DFT results

Compound & System & Theory & Remark & Result \\
\hline
OH-terminated amorphous HfO2 (6.7 OH nm⁻²) & N atom (in C8H25N4Zr; bonded to 2 C and Zr; one of 2 alike) of reacted Zr(NMe2)4 (turned into C8H25N4Zr (with H from the slab, on Hf and O)), coverage 0.84 per nm² & r2SCAN ΔSCF on r2SCAN+rVV10 geometries & its lab check passed, but had no case like this; one small patch, and a learned potential made the glass; other products may be lower & N 1s XPS peak position on a binding-energy scale zeroed at the adsorbate-free surface's vacuum level and calibrated with one measured line 402.41 eV \\
amorphous SiO2 on amorphous InGaZnO4 (model 2) & added N atom (bonded to 1 H at 1.02 Å, 2 Zn at 1.91 to 1.93 Å and 1 In at 2.12 Å; 1.1 Å into the amorphous InGaZnO4 from the interface) at N on O's site with added H (charge 0; 0.6 Å into the amorphous InGaZnO4 from the interface) in a stack & r2SCAN ΔSCF on HSE06 geometries & atoms' shifts narrowly missed their lab check; one small model of the interface & XPS binding energy of N 1s from the valence-band edge of amorphous InGaZnO4, with single-line calibration to experiment 395.48 eV \\
bare Si(100) p(2×2) surface with tilted dimers & N atom (bonded to 2 H and N) of intact adsorbed N2H4, coverage 0.85 per nm² & PBEsol ΔSCF on r2SCAN+rVV10 geometries & at best metastable, as a reacted form is lower; less sure, as electrons probably drifted into a level that the hole pulls down & N 1s XPS peak position on a binding-energy scale zeroed at the adsorbate-free surface's vacuum level and calibrated with one measured line 405.29 eV \\
bare β-Si3N4 (0001) surface & surface N atom (bonded to H and 2 Si; 0.3 Å below the adsorbate-free surface's top heavy atom) beside reacted EtOH (split into C2H5O (on Si) and H (on N)), coverage 0.67 per nm² & PBEsol ΔSCF on r2SCAN+rVV10 geometries & its lab check passed, but had no case like this; the surface is metastable, as it has a lower form; other products may be lower & N 1s XPS peak position on a binding-energy scale zeroed at the adsorbate-free surface's vacuum level and calibrated with one measured line 403.51 eV; N 1s chemical shift referenced to the substrate's own N 1s line 0.69 eV \\
bare Rh(111) & N atom (bonded to 2 C and Si) of intact adsorbed SiH(NMe2)3, coverage 1.01 per nm² & r2SCAN ΔSCF on r2SCAN+rVV10 geometries & its lab check passed, but had no case like this; partly dissociated, with a bond stretched by over 18%; at best metastable, as a reacted form is lower & Fermi-referenced N 1s XPS binding energy calibrated to a single measured peak 397.86 eV \\
zinc-blende ZnS(110), with one H2S for each top Zn, a third of them split into SH and H & N atom (in C6H18HfN3; bonded to 2 C and Hf; one of 3 alike) of the adsorbed product of the step S-H* + Hf(NMe2)4 → S-Hf(NMe2)3* + HNMe2, coverage 0.82 per nm² & HSE06 ΔSCF on r2SCAN+rVV10 geometries & its lab check passed, but had no case like this; the surface is metastable, as it has a lower form; the product may have lower forms & N 1s XPS peak position on a binding-energy scale zeroed at the adsorbate-free surface's vacuum level and calibrated with one measured line 402.30 eV \\
Ru(0001) with one hcp-bound O atom per four top-layer Ru atoms (2×2 periodicity) & N atom (in N2; bonded to N, and to Ru of the surface) of reacted N2O (split into N2 (on Ru) and O (on Ru)), coverage 0.99 per nm² & RPBE ΔSCF on r2SCAN+rVV10 geometries & other products may be lower & Fermi-referenced N 1s XPS binding energy calibrated to a single measured peak 400.11 eV \\
gaseous (cyclopentadienyl)tris(dimethylamido)titanium (TiCp(NMe2)3) & N atom (bonded to 2 C and Ti; one of 3 alike), isolated molecule & r2SCAN ΔSCF on r2SCAN+rVV10 geometries & - & N 1s core-electron binding energy (CEBE) relative to vacuum after calibration to a single measured line 402.82 eV; XPS chemical shift of N 1s vs. N bonded to 3 H in NH3(g) -2.70 eV; initial-state part of BE(N 1s) − BE(1s of N bonded to 3 H in NH3 gas) -0.16 eV; screening term in ΔE_B(N 1s) relative to N bound to 3 H in NH3(g) -2.54 eV \\